Calculated properties

formula	space group	theory	result
K3PtH5	P4/mbm	r2SCAN	K 3p PDOS per atom integrated over occupied states 6.0; K 3p-band center vs. VBM (occupied states) -12.97 eV; Pt 5d PDOS per atom integrated over occupied states 9.1; Pt 5d-band center vs. VBM (occupied states) -1.36 eV; H 1s PDOS per atom integrated over occupied states 1.4; H 1s-band center vs. VBM (occupied states) -1.98 eV
Cu3Ga5Y2	Ibam	r2SCAN	Y 4d PDOS per atom integrated over occupied states 2.1; band center ε_4d − E_F of occupied Y states -2.35 eV; Cu 3d PDOS per atom integrated over occupied states 9.7; band center ε_3d − E_F of occupied Cu states -3.55 eV; Ga 4s PDOS per atom integrated over occupied states 1.1; band center ε_4s − E_F of occupied Ga states -6.76 eV